{"formula": "tetragonal Nb5Si3", "sg": "I4/mcm", "xc": "HISS", "density of states within about 0.4 eV of the Fermi energy [states/eV per atom]": 0.292}
{"formula": "Ti3S4Se2", "sg": "P3m1", "case": "Te substituting for Se (site 2 of 2), 1 in 8", "xc": "HSE06+D3(BJ)", "density of states within about 0.4 eV of the Fermi energy [states/eV per atom]": 0.139}
{"formula": "ZrPd2Al5", "sg": "I4/mmm", "case": "(100) surface, 4.1 Å film", "xc": "BEEF-vdW", "density of states within about 0.2 eV of the Fermi energy [states/eV per atom]": 0.671}
{"formula": "hexagonal Nb3S4", "sg": "P63/m", "case": "fluorine dopant on a sulfur site (6-fold site), 1 in 16", "xc": "TM", "density of states within about 0.4 eV of the Fermi energy [states/eV per atom]": 0.440}
{"formula": "SiN2", "sg": "Pa-3", "case": "Pt substituting for Si, 25% Pt", "xc": "mTASK", "calculated maximum gap around the Fermi energy [eV]": 3.058, "calculated E_gap (HOMO-LUMO) [eV]": 3.058}
{"formula": "kesterite-type Cu2ZnSnSe4", "case": "rhenium dopant on a tin site, 1 in 5", "xc": "DFT-PBEsol", "substitution energy [eV]": 2.71}
{"formula": "orthorhombic Hf3Ti2C2N3", "sg": "Imm2", "case": "neutral vacancy on the titanium sublattice (next to 4 C and 2 N), 50-atom cell, from the pure elements", "xc": "BEEF-vdW", "remark": "doubtful: it includes the strain energy of another functional's geometry", "energy of formation [eV]": 4.73}
{"formula": "hexagonal V5Cr", "sg": "P63/mmc", "case": "(10-10) surface plane, 12.8 Å film", "xc": "HSE12s", "density of states within about 0.2 eV of the Fermi energy [states/eV per atom]": 0.524}
{"formula": "monoclinic Mg2ZnTe3", "sg": "Cc", "xc": "DFT-HSE06", "cell parameter a [Å]": 7.785, "lattice parameter b [Å]": 13.51, "unit-cell edge length c [Å]": 7.768, "volumetric mass density [g/cc]": 4.278, "mean nearest-neighbor separation [Å]": 2.711, "lattice parameter β (conventional cell) [°]": 109.3}
{"formula": "AuSn4", "case": "(010) surface slab, about 12 Å thick", "xc": "DFT-HSE06", "work function φ [eV]": 4.09}
{"formula": "trigonal Ge", "sg": "P-3m1", "case": "palladium at a substitutional site, 1 in 36", "xc": "r2SCAN+rVV10", "remark": "doubtful", "substitution energy [eV]": 0.61}
{"formula": "trigonal Sr3Al2SnO9", "sg": "P-3m1", "case": "neutral hydrogen interstitial defect, 45-atom cell", "xc": "DFT-r2SCAN", "maximum atomic displacement in the host lattice [Å]": 0.172}
{"formula": "SrAgCu2", "sg": "R3m", "xc": "DFT-r2SCAN", "cell parameter a [Å]": 4.318, "unit-cell edge length c [Å]": 16.07, "volumetric mass density [g/cc]": 6.192, "mean nearest-neighbor separation [Å]": 2.687, "shortest interatomic contact [Å]": 2.501}
{"formula": "ZrTi4Co", "sg": "P4/mmm", "case": "W substituting for Zr, 1 in 4", "xc": "DFT (LDA)", "remark": "doubtful: it includes the strain energy of another functional's geometry", "substitution energy [eV]": 0.66}
{"formula": "hexagonal SrHfCu4Al2", "sg": "P-6m2", "case": "neutral vacancy on the strontium sublattice, 32-atom cell", "xc": "DFT-r2SCAN", "average outward displacement of the defect's nearest neighbors [Å]": -0.038, "maximum atomic displacement in the host lattice [Å]": 0.150}
{"formula": "BaSr3Pd", "sg": "Cmc21", "xc": "WC", "remark": "doubtful: it includes the strain energy of another functional's geometry", "formation enthalpy [eV atom⁻¹]": -0.27}
{"formula": "orthorhombic Mn5Ga6", "sg": "Immm", "xc": "DFT-PBEsol", "density of states within about 0.4 eV of the Fermi energy [states/eV per atom]": 0.671, "spin polarisation of the electronic states near the Fermi level [%]": -36.02, "modulus of rigidity (Hill average) [GPa]": 47.77, "Young's modulus E in the Hill approximation [GPa]": 127.4, "largest local spin magnetic moment μ_spin [Bohr magnetons]": 2.457, "Hill-averaged Poisson ratio": 0.334}
{"formula": "orthorhombic Mg4NiZn", "sg": "Fmmm", "case": "silver dopant on a magnesium site (site 2 of 2), 1 in 16", "xc": "DFT-HSE06", "density of states within about 0.4 eV of the Fermi energy [states/eV per atom]": 0.330}
{"formula": "rhombohedral LaIrAl2", "sg": "R3m", "case": "(11-20) surface plane, 4.4 Å film", "xc": "MACE-MPA-0 (machine-learned potential)", "surface energy per unit area [J m-2]": 1.10}
{"formula": "rhombohedral PtAg2Cu4", "sg": "R3m", "case": "(11-20) surface plane, 5.4 Å film", "xc": "MACE-MPA-0 (machine-learned potential)", "surface energy per unit area [J m-2]": 1.22}
{"formula": "rhombohedral Ag2ZrCl6", "sg": "R-3", "case": "(0001) surface plane, 5.8 Å film", "xc": "HSE12s", "ionization potential (IP) [eV]": 8.32}
{"formula": "AgCu", "sg": "Cmmm", "case": "(001) surface, 6.9 Å film", "xc": "DFT-r2SCAN", "mean nearest-neighbor separation [Å]": 2.544, "extent of the slab's atomic coordinates along the surface normal [Å]": 5.663, "shortest interatomic contact [Å]": 2.377}
{"formula": "cubic Mg2Rh6C", "sg": "Fm-3m", "xc": "PET-OMat-S (machine-learned potential)", "modulus of rigidity (Hill average) [GPa]": 98.52, "Young's modulus E in the Hill approximation [GPa]": 252.0, "c11 [GPa]": 322.4, "c12 [GPa]": 123.5, "c44 [GPa]": 97.92, "Hill-averaged Poisson ratio": 0.279}
{"formula": "Ba3AlSn2O9", "sg": "P-3m1", "xc": "r2SCAN+rVV10", "density of states within about 0.4 eV of the Fermi energy [states/eV per atom]": 0.592}
{"formula": "tetragonal Ta3WMo2", "sg": "P4/mmm", "xc": "r2SCAN+SOC", "formation enthalpy [eV atom⁻¹]": -0.17}
{"formula": "monoclinic WAlO4", "sg": "C2/m", "case": "gold dopant on a tungsten site, 1 in 6", "xc": "DFT (LDA)", "calculated maximum gap around the Fermi energy [eV]": 0.647, "calculated E_gap (HOMO-LUMO) [eV]": 0.244}
{"formula": "rhombohedral MgGeSn2O6", "sg": "R3", "xc": "r2SCAN0", "calculated maximum gap around the Fermi energy [eV]": 4.041, "calculated E_gap (HOMO-LUMO) [eV]": 4.041}
{"formula": "tetragonal In4GeS3", "sg": "I4/mmm", "xc": "HISS", "remark": "doubtful", "density of states within about 0.4 eV of the Fermi energy [states/eV per atom]": 0.215}
{"formula": "hexagonal NaIBr2", "sg": "P63/mmc", "case": "(11-20) surface plane, 9.2 Å film", "xc": "DFT (LDA)", "ionization potential (IP) [eV]": 6.03}
{"formula": "trigonal InGa2N2As", "sg": "P3m1", "case": "(11-20) surface plane, 5.3 Å film", "xc": "DFT-r2SCAN", "E_vac − E_CBM [eV]": 4.48}
{"formula": "PbSnSTe", "sg": "P21/m", "xc": "DFT-PBEsol", "directionally averaged hole effective mass (harmonic mean) [m_0]": 0.114}
{"formula": "tetragonal TiCo8", "sg": "I4/mmm", "case": "neutral vacancy on the cobalt sublattice (next to 10 Co and 2 Ti), 27-atom cell", "xc": "r2SCAN+rVV10", "remark": "doubtful", "density of states within about 0.4 eV of the Fermi energy [states/eV per atom]": 0.731, "spin polarisation of the electronic states near the Fermi level [%]": -62.95, "total magnetic moment per cell [Bohr magnetons]": 35.63, "largest local spin magnetic moment μ_spin [Bohr magnetons]": 1.834}